Computed values

## TaMo3S5Se3 [P3m1, No. 156], molybdenum-site indium (next to 6 S), 11.1% In-doped
DFT-HSE06 results
calculated energy gap between occupied and unoccupied states: 0.000 eV
largest local spin magnetic moment μ_spin: 0.338 μ_B

## In2GaPAs2 [P3m1], Cd substituting for In (next to 4 As), 1 in 8
DFT (LDA) results
calculated energy gap between occupied and unoccupied states: 0.000 eV

## InGaO3 [R32, No. 155], oxygen-site nitrogen (next to 2 Ga), 1/24 substitution
PBE0@PBE results
calculated energy gap between occupied and unoccupied states: 2.875 eV
net spin magnetisation per cell: 1 μ_B
largest local spin magnetic moment μ_spin: 0.267 μ_B

## IrSi [P213], Ni substituting for Ir, 1 in 16
TPSS results
calculated energy gap between occupied and unoccupied states: 0.000 eV

## ordered In0.375Ga0.25Al0.375N [P3m1, No. 156], gallium-site silicon (site 2 of 2), 1/6 substitution
DFT-PBEsol results
calculated energy gap between occupied and unoccupied states: 0.000 eV

## SiGe [Cm], neutral Si vacancy (next to 2 Ge and 2 Si), 30-atom cell
DFT-PBEsol results
calculated energy gap between occupied and unoccupied states: 0.000 eV

## ordered BiSbSe0.5Te2.5, neutral tellurium vacancy (site 3 of 5) in a sheet, 20 atoms per supercell
DFT-r2SCAN results
calculated energy gap between occupied and unoccupied states: 0.000 eV

## Sn4S7Se [P3m1], P substituting for S (site 3 of 7), 1 in 21
rev-vdW-DF2 results
calculated energy gap between occupied and unoccupied states: 0.099 eV